{"formula": "tetragonal AlGe2LaRu2", "sg": "P4mm", "xc": "PBEsol+DMFT", "largest lasting moment of a d shell in the paramagnet [μB]": 0.073, "largest instantaneous moment of a d shell [μB]": 1.435, "mass enhancement of the quasiparticles": 1.052}
{"formula": "orthorhombic BIn3P3Sb", "sg": "Amm2", "xc": "DFT-PBEsol", "hole mass (harmonic mean over directions) [m_e]": 0.082, "shear modulus (Hill average) [GPa]": 36.00, "Young's modulus (Hill average) [GPa]": 92.19, "Poisson's ratio (Hill average)": 0.280, "Vickers hardness (empirical estimate) [GPa]": 5.436}
{"formula": "Co2C", "sg": "Pnnm", "case": "-2.25% biaxial strain in the (001) plane", "xc": "DFT (LDA)", "density of states within about 0.2 eV of the Fermi level [states/eV per atom]": 0.881}
{"formula": "trigonal NbNi2TiZn2", "sg": "P-3m1", "xc": "DFT-r2SCAN", "density of states within about 0.2 eV of the Fermi level [states/eV per atom]": 0.423, "Drude plasma energy (mean over directions) [eV]": 4.320, "Drude plasma energy (in the basal plane) [eV]": 3.368, "Drude plasma energy (along c) [eV]": 5.771, "resistivity times mean free path, ρλ (mean over directions) [10⁻¹⁶ Ω m²]": 13.39, "resistivity times mean free path, ρλ (in the basal plane) [10⁻¹⁶ Ω m²]": 18.35}